Simulation summary

crystal	symmetry	system	theory	remark	result	observed
ReFePtNi	Pmmm	-	PBEsol	not the ground state	magnetic moment 0.6 Bohr magnetons per atom	-
half-Heusler CoTiAs	F-43m	at 10 GPa	PBEsol	-	lowest zone-center optical phonon frequency (negative if imaginary) 281.6 cm⁻¹; relative permittivity εr (electronic contribution, averaged over directions) 18.38	-
CaSrSi	Pnma	+2% biaxial strain in the (001) plane, other dimensions held	r2SCAN	-	computed E_gap 0.7 eV	-
TaMo5	P2/m	-	EAM (force field)	-	incompressibility 255 GPa	-
LiGaO2	P41212	-	HSE06	-	computed E_gap 5.1 eV	LiGaO2 (orthorhombic, Pna21): band gap = 5.6 eV
VAl	P-6m2	-0.75% biaxial strain in the (0001) plane	PBE	-	average DOS within approximately ±0.2 eV of the Fermi level 0.680 states/eV per atom; strain energy 1.687 meV/atom; mean biaxial stress (tension positive) -2.567 GPa	-
Fe5Ni2Li5O12	C2	-	PBE+U	-	heat of formation -1.8 eV atom⁻¹	-
Al2Ga4P3As3	P3m1	-0.5% uniaxial strain along [11-20]	r2SCAN	doubtful	average electron effective mass 0.15 m_0	-